Simulation summary

Mo3Si (space group Pm-3n), dissolved V, rich limits set by the pure elements or spontaneous vacancies, ignoring other compounds | optB86b-vdW on r2SCAN geometries (remark: not checked against measurements) | equilibrium activation energy of diffusion as an interstitial, from its most stable site (Mo-rich): 7.17 eV | equilibrium activation energy of diffusion as an interstitial, from its most stable site (Si-rich): 7.58 eV